Computed values

melt-quenched amorphous InGaZnO<sub>4</sub> (quench rate 270 K/ps), Zn atom (bonded to 4 O and 1 H; to 5 O without the defect; 1.70 Å from the defect) at an O vacancy holding two H (charge +2; as one H on metal and a hydroxyl; the missing O was bonded to 2 In and 2 Zn; nearest metals Zn at 1.7 Å, Zn at 1.9 Å, In at 2.9 Å, In at 3.4 Å and Ga at 3.5 Å) by r2SCAN (remark: not checked against measurements; a learned potential made the glass; includes a lasting rearrangement of the glass; without the cell's charged background, about 0.2 eV higher per unit of positive charge; with the core hole its sign may differ) => ΔE<sub>B</sub>(Zn 1s, initial state) with respect to the pristine-film Zn average 0.89 eV, initial-state Zn 1s core-level shift (CLS) from the same atom's binding energy in the pristine structure 0.84 eV
Cl<sub>2</sub> on the fully Si–OH terminated 4H-SiC(0001) surface, coverage 1.02 per nm², intact by r2SCAN+rVV10 (remark: an idealized termination) => shortest non-bonded adsorbate Cl to surface O distance 2.64 angstrom, largest change in Cl–Cl bond distance upon adsorption 0.018 angstrom